## GaIn3N4 (I-42m), +1% biaxial strain in the (001) plane
GGA-PBEsol results
cell volume per atom: 14.5 Å^3/atom

## WMoS6 (C2/m)
HSE results
cell volume per atom: 19.0 Å^3/atom

## HfZrIn (P4/nmm), -3.6% biaxial strain in the (110) plane
PET-OMat-S (machine-learned potential) results
cell volume per atom: 22.1 Å^3/atom

## Zn4TeSe3 (Cm)
Stillinger-Weber (force field) results
cell volume per atom: 31.7 Å^3/atom